DFT results

crystal, space group, system, method, remark, result
orthorhombic Nb2LaRb2O7, Cmcm, "r2SCAN structure, axes c < b < a", LAK, -, ballistic conductance per unit area across the (001) plane 0.199 ×10¹⁵ S/m²; ballistic conductance per unit area across the (100) plane 0.00179 ×10¹⁵ S/m²; ballistic conductance per unit area across the (010) plane 0.192 ×10¹⁵ S/m²; ballistic conductance per unit area across the (110) plane 0.186 ×10¹⁵ S/m²; ballistic conductance per unit area across the (101) plane 0.192 ×10¹⁵ S/m²; ballistic conductance per unit area across the (011) plane 0.192 ×10¹⁵ S/m²
tetragonal BiNa, P4/mmm, r2SCAN structure, HSE, "without dispersion, so weakly bound layers or chains may lie too far apart; the lattice has imaginary phonons at 295 K in one or more functionals", ballistic conductance per unit area across the (001) plane 0.226 ×10¹⁵ S/m²; ballistic conductance per unit area across the (100) plane 0.643 ×10¹⁵ S/m²; ballistic conductance per unit area across the (110) plane 0.734 ×10¹⁵ S/m²; ballistic conductance per unit area across the (101) plane 0.549 ×10¹⁵ S/m²; ballistic conductance per unit area across the (111) plane 0.682 ×10¹⁵ S/m²
tetragonal Cu2Sc, I4/mmm, r2SCAN structure, GGA-PBEsol, -, ballistic conductance per unit area across the (001) plane 0.488 ×10¹⁵ S/m²; ballistic conductance per unit area across the (100) plane 0.553 ×10¹⁵ S/m²; ballistic conductance per unit area across the (110) plane 0.593 ×10¹⁵ S/m²; ballistic conductance per unit area across the (101) plane 0.557 ×10¹⁵ S/m²; ballistic conductance per unit area across the (111) plane 0.586 ×10¹⁵ S/m²
maldonite (BiAu2), -, r2SCAN structure, r²SCAN, -, ballistic conductance per unit area across the (001) plane 0.319 ×10¹⁵ S/m²; ballistic conductance per unit area across the (110) plane 0.334 ×10¹⁵ S/m²; ballistic conductance per unit area across the (111) plane 0.331 ×10¹⁵ S/m²
LaPt4Ge12, Im-3, r2SCAN structure, GGA-PBEsol, -, ballistic conductance per unit area across the (001) plane 0.428 ×10¹⁵ S/m²; ballistic conductance per unit area across the (110) plane 0.445 ×10¹⁵ S/m²; ballistic conductance per unit area across the (111) plane 0.449 ×10¹⁵ S/m²
NaBa2O, Cmme, "r2SCAN structure, axes a < c < b", GGA-PBEsol, "without dispersion, so weakly bound layers or chains may lie too far apart", ballistic conductance per unit area across the (111) plane 0.185 ×10¹⁵ S/m²
hexagonal Mo3BaSe3, P6_3/m, r2SCAN structure, GGA-PBEsol, -, ballistic conductance per unit area across the (0001) plane 0.368 ×10¹⁵ S/m²; ballistic conductance per unit area across the (10-10) plane 0.114 ×10¹⁵ S/m²; ballistic conductance per unit area across the (11-20) plane 0.113 ×10¹⁵ S/m²; ballistic conductance per unit area across the (10-11) plane 0.343 ×10¹⁵ S/m²
phi-In2Ag, I4/mcm, -, RPBE, not checked against measurements, ballistic conductance per unit area across the (001) plane 0.714 ×10¹⁵ S/m²; ballistic conductance per unit area across the (100) plane 0.751 ×10¹⁵ S/m²; ballistic conductance per unit area across the (110) plane 0.704 ×10¹⁵ S/m²; ballistic conductance per unit area across the (101) plane 0.705 ×10¹⁵ S/m²; ballistic conductance per unit area across the (111) plane 0.725 ×10¹⁵ S/m²; orientation-averaged ballistic conductance per unit area 0.725 ×10¹⁵ S/m²